Simulation summary

PBEsol gives VWCN in P3m1 (+1.6% uniaxial strain along [11-20], other dimensions held) (remark: doubtful: the differences between the cells may be largely numerical noise or rounding) a direction-averaged Drude plasma frequency of 2.105 eV and a direction-averaged resistivity scaling figure of merit (ρ0λ) of 33.26 10⁻¹⁶ Ω m².

r2SCAN predicts that InGa₂ in I4/mmm, tetragonal (at the lattice parameters of InSn₂) has a direction-averaged Drude plasma frequency of 8.059 eV, a ħω_p,ab of 8.686 eV, a c-axis Drude plasma frequency of 6.627 eV, a direction-averaged resistivity scaling figure of merit (ρ0λ) of 9.353 10⁻¹⁶ Ω m², a basal-plane resistivity scaling figure of merit (ρ0λ) of 8.094 10⁻¹⁶ Ω m² and a product of resistivity and electron mean free path along the c direction of 13.57 10⁻¹⁶ Ω m².

r2SCAN gives Ba2RuAgC in P4/mmm a direction-averaged Drude plasma frequency of 3.748 eV, a ħω_p,ab of 1.649 eV, a c-axis Drude plasma frequency of 6.059 eV, a direction-averaged resistivity scaling figure of merit (ρ0λ) of 20.28 10⁻¹⁶ Ω m², a basal-plane resistivity scaling figure of merit (ρ0λ) of 75.74 10⁻¹⁶ Ω m² and a product of resistivity and electron mean free path along the c direction of 8.227 10⁻¹⁶ Ω m².

PBEsol predicts that In₂GaTe₂Se in P3̄m1, trigonal (ε_biax = +1.5% in the (112̄0) plane) has a direction-averaged Drude plasma frequency of 6.293 eV, a direction-averaged resistivity scaling figure of merit (ρ0λ) of 12.13 10⁻¹⁶ Ω m², an elastic strain energy of 2.549 meV atom⁻¹ and an average in-plane stress (σxx + σyy)/2 (tensile > 0) of 1.193 GPa.

r2SCAN gives InAlSb2 in Cmmm a direction-averaged Drude plasma frequency of 6.794 eV and a direction-averaged resistivity scaling figure of merit (ρ0λ) of 11.39 10⁻¹⁶ Ω m².

PBEsol gives AgPtCu₄ in F4̄3m, cubic a direction-averaged Drude plasma frequency of 5.820 eV, a direction-averaged resistivity scaling figure of merit (ρ0λ) of 10.14 10⁻¹⁶ Ω m², a Voigt-Reuss-Hill Poisson ratio ν_VRH of 0.347, a vL (polycrystal) of 4.582 km/s, a polycrystalline shear wave velocity of 2.216 km/s and a ΘD (elastic) of 317.1 K.

PBEsol gives Cu₂Ag in Fd3̄m, cubic a direction-averaged Drude plasma frequency of 6.838 eV and a direction-averaged resistivity scaling figure of merit (ρ0λ) of 9.389 10⁻¹⁶ Ω m².

PBEsol gives YTiAl₄ in F4̄3m, cubic a direction-averaged Drude plasma frequency of 2.575 eV, a direction-averaged resistivity scaling figure of merit (ρ0λ) of 25.55 10⁻¹⁶ Ω m², a Voigt-Reuss-Hill Poisson ratio ν_VRH of 0.205, a vL (polycrystal) of 7.147 km/s, a polycrystalline shear wave velocity of 4.356 km/s and a ΘD (elastic) of 548.6 K.